When an O atom (bonded to 1 In and 2 Ga; 3.32 Å from the defect) at interstitial H (charge +1; as a hydroxyl; nearest metals Zn at 2.4 Å, In at 2.6 Å, In at 2.7 Å, Ga at 2.9 Å and In at 3.4 Å) in InGaZnO4 (amorphous, low density, 5.53 g/cm³) is calculated with LAK on r2SCAN geometries (remark: such values missed their lab check; a learned potential made the glass; includes a lasting rearrangement of the glass), the ¹⁷O C_Q is 5.41 MHz.